DFT results

Within DFT (PBEsol), the (11-20) surface of HfTeH2 (R3m) (7.1 Å film) is found to have a VBM depth below vacuum of 4.8 eV.

Within DFT (PBEsol), Li2O(0 0 1) surface (P4_2/mnm) (thickness t = 18.4 Å) is found to have a VBM depth below vacuum of 4.9 eV.